First-principles data

DFT-HSE06 run on Pb2InGa3O8 (R-3m) finished: calculated band gap = 2.70 eV
DFT (LDA) run on Ti5V3C2N2 (Cm) finished: calculated band gap = 0.00 eV
DFT-r2SCAN run on Mn4FePtNi4 (P4mm), (110) surface, 6.1 Å film finished: magnetic moment = 2.26 μB per atom
DFT-r2SCAN run on Zn3S2Se (P31m), (10-10) surface, 11.5 Å film finished: surface energy = 0.42 J/m²
DFT-PBEsol run on Ga5N2As2Sb (R3m), (11-20) surface plane, 7.4 Å thick layer finished: ionization energy = 4.88 eV
DFT-r2SCAN run on ZnPbF6 (R-3), Ga substitutional on Zn, site fraction 1/4 finished: lattice constant a = 5.189 Å, lattice constant c = 14.35 Å, mean distance from the doped site to its 6 nearest neighbours = 1.897 Å, change in volume per atom = 0.874 %
PET-OMat-S (machine-learned potential) run on Mn3CrAl4B4 (Cm) finished: bulk modulus = 156 GPa
DFT-PBEsol run on CoSe2 (Fd-3m), (001) surface, 11.9 Å film finished: work function = 5.18 eV
PET-OMat-S (machine-learned potential) run on Ta2CoSi2 (C2/m), Ni substitutional on Co, site fraction 1/6 finished: substitution energy = 0.00 eV
DFT-r2SCAN run on NiCuTe, (001) slab, about 12 Å thick, orientation given in the ordered crystal's axes, with manganese in place of the outermost copper finished: magnetic moment = 0.75 μB per atom
DFT-r2SCAN run on ScZr3N4 (Pm-3m) finished: volume = 11.9 Å³ per atom
DFT-PBEsol run on La2Au3ZnGa4 (P-4m2), neutral H in an interstitial position, calculated in a cell of 30 atoms finished: density of states within about 0.4 eV of the Fermi level = 0.438 states/eV per atom
HSE06+D3(BJ) run on VW2TaS8 (P3m1), neutral S monovacancy (site 2 of 8), calculated in a cell of 36 atoms (remark: doubtful) finished: net spin moment of the cell = 1.307 μB
AM05 run on In2B5N7 (Cm), Cd substituting for In (site 2 of 2), 16.7% Cd (remark: doubtful) finished: net spin moment of the cell = 0.000 μB, largest spin moment on one atom = 0.000 μB
DFT-HSE06 run on BaPtCu (P-6m2), Au substitutional on Pt, site fraction 1/8 finished: substitution energy = 0.06 eV
r2SCAN+D3(BJ) run on hexagonal InGaO3 (P63/mmc), Hg substitutional on In, site fraction 1/8 finished: substitution energy = 5.21 eV
DFT-r2SCAN run on La2IrPt3Ga4 (P-4m2), neutral Ga interstitial, 30-atom cell finished: density of states within about 0.4 eV of the Fermi level = 0.480 states/eV per atom
DFT-PBEsol run on Zr4Nb2C3N3 (C2/m), neutral Nb monovacancy, 36 atoms per supercell, pure elements as reference finished: formation energy = 4.45 eV
PET-MAD-S 1.6 (machine-learned potential) run on Ca2Au2Mg3ZnGa2 (C2) (remark: doubtful: the cell and its end members may not have kept one structure) finished: energy of mixing from CaAuZn2Ga and CaAuMg2Ga in the I4mm structure = 0.363 meV/atom
DFT-HSE06 run on LaCuO3 (Pbcm), (110) surface plane, 7.6 Å thick layer finished: ionization energy = 5.22 eV
DFT-HSE06 run on Fr2LiAlF6 (P-3m1), neutral Ar interstitial, 30-atom cell finished: largest shift of a host atom = 0.800 Å
DFT-r2SCAN run on NiAs-type SnCu (P63/mmc), Pt substitutional on Sn, site fraction 1/16 finished: substitution energy = 0.40 eV
DFT-PBEsol run on Ru5Pt (P-62m) finished: density of states within about 0.4 eV of the Fermi level = 0.920 states/eV per atom
DFT (LDA) run on SbSeI (Pnma) finished: formation energy = -0.49 eV per atom; vs measured: formation enthalpy = -22.3 kcal/mol (vapour pressure measurement)